B solute atom at the Σ9 (221) symmetric tilt grain boundary about the [1$\bar{1}$0] axis in body-centred cubic W, Γ = 1/0.90 atoms/nm² / r²SCAN (remark: only its sign was checked against measurements) / effect of solute on work of separation, per solute atom, Rice-Wang (positive = cohesion-enhancing, negative = embrittling), without solute rearrangement to other surface sites: 2.03 eV / Δ(2γ_int), solute left at its as-cleaved site: 0.36 J/m2
Mn substituting for Si at the Σ5 (310)[001] symmetric tilt grain boundary in fluorite NiSi2, one solute atom per 0.92 nm² / r²SCAN (remark: not checked against measurements; may depend strongly on the coverage; the fracture surfaces are metastable; the cut leaves faces that lie above the crystal's plain ones) / Rice-Wang change in work of separation per solute atom, solute at its most stable site on either fracture surface (negative if embrittling): 0.17 eV / work of separation with solute minus that without, per area (solute at the most stable site of either fracture surface): 0.03 J/m2 / energy to transfer the solute from a substitutional site in bulk NiSi$_2$ to its most stable site on either fracture surface: 0.20 eV
Mg solute atom at the [001] symmetric tilt Σ5 (310) grain boundary in face-centred cubic Rh, Γ = 1/0.91 atoms/nm² / RPBE (remark: only its sign in r2SCAN was checked against measurements) / Rice-Wang change in work of separation per solute atom, solute at its most stable site on either fracture surface (negative if embrittling): -0.46 eV
interfacial Ti at coincident Rh(111)/w-AlN(000$\bar{1}$) (N-terminated), one solute per 0.75 nm² of interface, lattice-matched at 4:3 surface cells with a 30° twist, mismatch strain of -0.1% and -0.1% taken up by AlN / RPBE (remark: the same calculation in r2SCAN missed its lab check; an idealized interface, with no sites tried inside the AlN; includes a transfer of charge that parted faces wouldn't have) / Rice-Wang strengthening energy per solute atom (positive = strengthening, negative = embrittling), solute remaining on the AlN surface: -2.18 eV
Al segregant at the Σ11 (113)[1$\bar{1}$0] STGB in fcc Au, Γ = 1/0.71 atoms/nm² / RPBE (remark: only its sign in r2SCAN was checked against measurements; a lower, rearranged form isn't counted) / Rice-Wang change in work of separation per solute atom, solute at its most stable site on either fracture surface (negative if embrittling): -0.11 eV
carbon segregated at the Ir(111)∥TiN(001) coincidence interface, one solute per 1.02 nm² of interface, lattice-matched at 16:11 surface cells with a 4.3° twist, mismatch strain of 3.6% and 0.3% taken up by TiN / GGA-PBEsol (remark: the same calculation in r2SCAN missed its lab check; an idealized interface, with no sites tried inside the TiN) / Rice-Wang ΔW$_{sep}$ per solute, solute retained on the cleaved Ir surface (< 0 embrittling): 0.38 eV
nickel on W sites in the tetragonal WSi$_2$(110) / Ti-terminated TiN(111) coincidence interface, one solute per 0.71 nm² of interface, lattice-matched at 4:9 surface cells with a 0.2° twist, mismatch strain of 1.2% and 0.4% taken up by TiN / RPBE (remark: the same calculation in r2SCAN missed its lab check; an idealized interface, with no sites tried inside the TiN; the conductor would break within itself first) / Rice-Wang strengthening energy per solute atom (positive = strengthening, negative = embrittling), solute remaining on the WSi$_2$ surface: -0.59 eV
Al substituting for Si at the coincidence interface of tetragonal MoSi2(110) with O-terminated α-quartz SiO2(0001), one solute atom per 1.59 nm², matched at 9:7 surface cells, rotated by 19°, SiO2 strained by 4.4% and 4% / RPBE (remark: the same calculation in r2SCAN missed its lab check; an idealized interface, with no sites tried inside the SiO2; the partner has distorted; the conductor would break within itself first; the fracture surfaces are metastable; the bare oxygen-rich face may have a lower form) / Rice-Wang strengthening energy per solute atom (positive = strengthening, negative = embrittling), solute remaining on the MoSi$_2$ surface: 0.61 eV